Calculated properties

When the elementary step Al(CH₃)F₂* + * → Al(CH₃)F* + F* on Mo(110) is calculated with r2SCAN+rVV10//rev-vdW-DF2 (remark: the same calculation in rev-vdW-DF2 missed its lab check), the activation barrier from the adsorbed reactant is 0.57 eV and the energy of the transition state relative to the gas-phase reactant is -1.58 eV.
When the elementary step CH₃C(O)₂CHC(CH₃)O* + * → CH₃C(O)₂CHC(CH₂)O* + H* on Ru(101̄1) is calculated with RPBE//rev-vdW-DF2, the activation barrier from the adsorbed reactant is 0.37 eV.